Simulation summary

| Formula | System | Functional | Remark | Result |
|---|---|---|---|---|
| clean (111) surface of copper | reaction TiBr4 → TiBr3* + Br* at a full inhibitor layer of aniline (bound by aniline → C6H6N* + ½ H2; 5.4 per nm²), less one molecule per cell,, 1.48 nm² supercell, gas pressure 10 Pa | transition-state theory on optB88-vdW//r2SCAN+rVV10 | not checked against measurements; an inhibitor lifts off the surface, over an unknown barrier; from a constrained structure, not a true saddle; includes a rearrangement of the surface; the inhibitors move aside, over an unknown barrier; the top may be a constrained point on the way into the layer; with estimated vibrations | log10 of the rate constant from the adsorbed state in s⁻¹ at 400 °C 4.5 |
| OH-terminated amorphous SiO<sub>2</sub> (4.1 OH nm⁻²) | reaction O-[C3H9Si]* + Si(NCO)4 → O-Si(NCO)3* + [C3H9Si]NCO at a full inhibitor layer of (dimethylamino)trimethylsilane (bound by SiMe3(NMe2) + H* → SiC3H9* + C2H7N; 2.8 per nm²), less one molecule per cell,, 1.45 nm² supercell, gas pressure 10 Pa | transition-state theory on HSE06-D3(BJ)//r2SCAN+rVV10 | not checked against measurements; one patch of a glass that a learned potential made; the slab has a lower form; with estimated vibrations | log10 of the rate constant from the adsorbed state in s⁻¹ at 250 °C -13.2 |
| amorphous Al<sub>2</sub>O<sub>3</sub> with 7.2 OH/nm² after Ru(chd)(CO)<sub>3</sub> → Ru(chd)(CO)<sub>2</sub>* + CO | reaction Ru(chd)(CO)2* + H2 → Ru(chd)(CO)(H2)* + CO, 1.11 nm² supercell, gas pressure 10 Pa | transition-state theory on optB88-vdW//r2SCAN+rVV10 | not checked against measurements; one patch of a glass that a learned potential made; the ligand could probably leave far faster unaided; the slab has a lower form | log10 of the rate constant from the adsorbed state in s⁻¹ at 250 °C -3.9 |
| clean (110) surface of tungsten | reaction HfCp(NMe2)3 → Hf(C5H5)(NMe2)2* + NMe2* (HfCp(NMe2)3 = (cyclopentadienyl)tris(dimethylamido)hafnium) at a full inhibitor layer of 1-octanethiol (bound by OctSH → C8H17S* + ½ H2; 6.1 per nm²), 1.48 nm² supercell, gas pressure 10 Pa | transition-state theory on rev-vdW-DF2//r2SCAN+rVV10 | not checked against measurements; a structure isn't fully relaxed; a surface atom is drawn up, over an unknown barrier; from a constrained structure, not a true saddle; with estimated vibrations | log10 of the rate constant from the adsorbed state in s⁻¹ at 250 °C -99.0 |
| aminated monoclinic HfO2(001), with 3.8 bridging NH2 and 3.8 bridging OH per nm² | reaction N-H* + Hf(NMe2)4 → N-Hf(NMe2)3* + HNMe2 (Hf(NMe2)4 = tetrakis(dimethylamido)hafnium), 1.06 nm² cell, gas at 10 Pa | transition-state theory on HSE06-D3(BJ)//r2SCAN+rVV10 | r2SCAN+rVV10 missed its lab check on sticking probabilities; crowded by its periodic images; the slab has a lower form; with estimated vibrations | log10 of the rate constant from the adsorbed state in s⁻¹ at 250 °C 8.8 |
| bare Ru(0001) | reaction Ru(acac)3 → Ru(acac)2* + acac* (Ru(acac)3 = tris(acetylacetonato)ruthenium) at a full inhibitor layer of (dimethylamino)trimethylsilane (bound by SiMe3(NMe2) → SiC5H14N* + ½ H2; 1.9 per nm²), 1.57 nm² cell, gas at 10 Pa | transition-state theory on rev-vdW-DF2//r2SCAN+rVV10 | not checked against measurements; from a constrained structure, not a true saddle; the inhibitors move aside, over an unknown barrier; with estimated vibrations | log10 of the rate constant from the adsorbed state in s⁻¹ at 250 °C -30.4 |
| bare TiN(100) | reaction MoO2Cl2 → MoO2Cl* + Cl* at a full inhibitor layer of 1,2-ethanedithiol (bound by ethanedithiol → C2H5S2* + ½ H2; 3.4 per nm²), 1.78 nm² cell, gas at 10 Pa | transition-state theory on rev-vdW-DF2//r2SCAN+rVV10 | not checked against measurements; from a constrained structure, not a true saddle; the inhibitors move aside, over an unknown barrier; the reference layer relaxed to a lower form; with estimated vibrations | log10 of the rate constant from the adsorbed state in s⁻¹ at 400 °C 6.3 |
| β-phase Si<sub>3</sub>N<sub>4</sub>(0001) covered by 6.0 OH and 6.0 NH per nm² | reaction O-H* + Ru(C6H6)(chd) → O-Ru(chd)(C6H6·H)* (Ru(C6H6)(chd) = (benzene)(1,3-cyclohexadiene)ruthenium), 1.50 nm² supercell, gas pressure 10 Pa | transition-state theory on ωB97M-V//r2SCAN+rVV10 | r2SCAN+rVV10 missed its lab check on sticking probabilities; a lower path may exist; the slab has a lower form; with estimated vibrations | log10 of the rate constant from the adsorbed state in s⁻¹ at 250 °C -5.4 |